Formula; Symmetry; Case; Functional; Remark; Result
SnSi2O6; C2; -; PBEsol; without LO-TO splitting; highest optical phonon frequency at Γ 1059 cm⁻¹
TaNbMo8; P4/m; -1% equibiaxial strain in (100); r2SCAN; -; mean atomic volume 15.9 Å^3/atom
MgZnSe2; Pmn21; -; PET-MAD-S 1.6 (machine-learned potential); -; configurational energy (I-42d ordering taken as zero) -0.411 meV atom⁻¹
Ta3NbW2Ag2; Pmm2; at 3 GPa; r2SCAN; -; "distance from tungsten to the furthest atom in its first coordination sphere 2.756 Å; relative change in volume ΔV/V0 -1.502 %"
BaVS3; Pm-3m; -; rev-vdW-DF2; -; "density of states N(E) averaged over approximately EF ± 0.2 eV 0.549 states/eV per atom; spin polarization near EF 18.49 %"
InSnO3; P-31m; -1.6% equibiaxial strain in (0001); PBEsol; -; "median optical excitation energy 5.729 eV; energy difference ΔE with respect to the unstrained lattice 4.973 meV atom⁻¹; mean in-plane stress σ∥ (positive = tensile) -2.835 GPa"
LiH3NBr; P21; constrained to the LiH3NI lattice; HSE06+D3; -; "calculated lowest direct bandgap 5.362 eV; directional harmonic mean hole mass ⟨1/mh*⟩⁻¹ 2.331 m₀"
Mg5Ag6In; Immm; -; HISS; -; calculated band-gap energy 0.00 eV
Mo3S2Se4; Cm; +0.75% equibiaxial strain in (001); r²SCAN+D3(BJ); -; mean atomic volume 19.8 Å^3/atom
In3Ga3N3PAs2; P1; at 1.5 GPa; r2SCAN; -; density of states N(E) averaged over approximately EF ± 0.4 eV 0.138 states/eV per atom
HgCd3Zn4Te8; R3m; -; HSE06; -; mean atomic volume 32.1 Å^3/atom
Sn7Ge4Si; P3m1; -; PET-OMat-S (machine-learned potential); -; bulk elastic modulus 42 GPa